Computed values

r²SCAN shifted to the HSE06 gap gives trigonal Zn2HgTl3F9 in P-3m1 a threshold energy for direct absorption of 1 per micrometer of 4.47 eV, a calculated absorption onset energy minus bandgap of 0.07 eV, a threshold energy for direct absorption of 10 per micrometer of 4.76 eV, a 589 nm absorption coefficient due to k-conserving transitions of 0.00 per μm and an ideal PCE at 0.5 μm absorber thickness (direct transitions only) of 0.0 %.
r²SCAN+U shifted to the HSE06 gap predicts that triclinic WNb2MnLi4O12 in P1 has a threshold energy for direct absorption of 1 per micrometer of 3.34 eV, a calculated absorption onset energy minus bandgap of 0.13 eV, a threshold energy for direct absorption of 10 per micrometer of 3.55 eV, a 589 nm absorption coefficient due to k-conserving transitions of 0.00 per μm and an ideal PCE at 0.5 μm absorber thickness (direct transitions only) of 2.0 %.
r²SCAN shifted to the HSE06 gap gives triclinic Mg7H4As6O24 in P-1 a threshold energy for direct absorption of 1 per micrometer of 6.05 eV, a calculated absorption onset energy minus bandgap of 0.43 eV, a threshold energy for direct absorption of 10 per micrometer of 6.80 eV, a 589 nm absorption coefficient due to k-conserving transitions of 0.00 per μm and an ideal PCE at 0.5 μm absorber thickness (direct transitions only) of 0.0 %.
r²SCAN+rVV10 shifted to the HSE06 gap predicts that orthorhombic Tm2S2ICl in Pmm2 (remark: 4f levels left out) has a threshold energy for direct absorption of 1 per micrometer of 3.70 eV, a calculated absorption onset energy minus bandgap of 0.21 eV, a threshold energy for direct absorption of 10 per micrometer of 4.13 eV, a 589 nm absorption coefficient due to k-conserving transitions of 0.00 per μm and an ideal PCE at 0.5 μm absorber thickness (direct transitions only) of 0.7 %.